compound	space group	system	theory	remark	result
Sr2PdAg3Sb4	P-4m2	neutral Ag antisite on the Sb site (site 3 of 3), 40 atoms/cell	DFT-r2SCAN	-	mean outward shift of the defect site's first shell of neighbours 0.109 Å; largest shift of a host atom 0.248 Å
ordered In0.5Ga0.5As0.5Sb0.5 (110) surface	P4mm	thickness t = 13.4 Å	DFT-HSE06	doubtful: it includes the strain energy of another functional's geometry	surface energy 0.2 J/m²